Fe5AgPt3Ni (space group Pmm2) by EAM (force field) → K_0 169 GPa
triclinic Cd₂SnGeP₃As (space group P1) by PET-OMat-S+D3(BJ) (machine-learned potential) → K_0 63 GPa
trigonal TiNb₃C₂As₂ (space group P3m1) by PET-MAD-S 1.6 (machine-learned potential) → K_0 180 GPa
Fe5PtPd3Ni (space group P4mm) by EAM (force field) → K_0 173 GPa
orthorhombic In₂SeS (space group Imm2) by PET-OMAD-S+D3(BJ) (machine-learned potential) → K_0 36 GPa
monoclinic Fr₅Br₂I₃ (space group C2/m) by GGA-PBEsol → K_0 11 GPa
hexagonal Zr₃Au₃Cu₂ (space group P6̄2m) by GGA-PBEsol → K_0 149 GPa
tetragonal TiAuAl₂ (space group P4/mmm) by PET-OMat-S (machine-learned potential) → K_0 121 GPa